Calculated properties

compound & space group & case & method & result \\
\hline
MnNb$_{2}$Se$_{4}$ & C2/m & (110)-layered antiferromagnetic order & r2SCAN meta-GGA & density of states within about 0.4 eV of the Fermi level 0.373 states/eV per atom; largest spin moment on one atom 4.121 μB \\
VS2 & Fd-3m & - & MS-PBEl & density of states within about 0.4 eV of the Fermi level 0.704 states/eV per atom; spin polarisation near the Fermi level 91.51 %; largest spin moment on one atom 1.210 μB \\
TaNbBiO7F & Amm2 & - & AM05 & density of states within about 0.4 eV of the Fermi level 0.148 states/eV per atom \\
VSn4Te10 & P-3m1 & -3% uniaxial strain along [11-20], other dimensions held & rVV10 & density of states within about 0.4 eV of the Fermi level 0.752 states/eV per atom; spin polarisation near the Fermi level 20.73 %; largest spin moment on one atom 1.902 μB; energy relative to the unstrained cell 5.001 meV/atom; uniaxial stress, positive in tension -1.751 GPa \\
W$_{3}$VS$_{3}$Se$_{5}$ & P3m1 & - & rev-vdW-DF2 & density of states within about 0.4 eV of the Fermi level 0.249 states/eV per atom; spin polarisation near the Fermi level -16.14 %; largest spin moment on one atom 0.640 μB \\
Sn$_{2}$AuPt$_{9}$ & P4/mmm & +3% biaxial (001) strain at constant perpendicular cell length & r2SCAN meta-GGA & density of states within about 0.4 eV of the Fermi level 0.821 states/eV per atom; energy relative to the unstrained cell 38.97 meV/atom; mean in-plane stress, positive in tension 11.81 GPa \\
La4Y2Ge3Se3 & Cm & - & HISS & density of states within about 0.4 eV of the Fermi level 0.175 states/eV per atom \\
PtNiFe$_{2}$Ge$_{8}$ & Immm & in the Fe$_{2}$CoNiGe$_{8}$ lattice & r2SCAN meta-GGA & density of states within about 0.4 eV of the Fermi level 0.234 states/eV per atom; spin polarisation near the Fermi level 25.97 %; largest spin moment on one atom 1.140 μB \\